DFT results

At the PBE0@PBE level, a sheet of Sb2Se2Te in R3m (2 layers) (remark: doubtful) shows an ionization potential of 5.8 eV.